Computed values

When He trapped at a vacancy of Si in CoSi (cobalt silicide) [P2_13] (He next to 7 Co and 6 Si) is calculated with r2SCAN, the closest He-Co contact is 2.37 Å, the closest He-Si contact is 2.62 Å and the distance from He to the nearest ideal Si lattice site (vacant) is 0.02 Å.